According to r²SCAN ΔSCF on r²SCAN+rVV10 geometries, a surface W atom (bonded to 10 W, and to N of the adsorbate; 0.1 Å above the adsorbate-free surface's top heavy atom; one of 2 alike) beside intact adsorbed imidazole on uncovered (110) face of tungsten (adsorbed at an areal density of 0.88/nm²) (remark: its lab check passed, but had no case like this) has a core-level W 4f7/2 binding energy (from the Fermi level, calibrated to one measured line) of 31.31 eV, a core-level W 4f7/2 binding-energy shift (relative to the substrate's own line) of -0.08 eV, an initial-state part of the W 4f7/2 shift (relative to the substrate's own line) of 0.07 eV and a final-state (screening) part of the W 4f7/2 shift (relative to the substrate's own line) of -0.15 eV.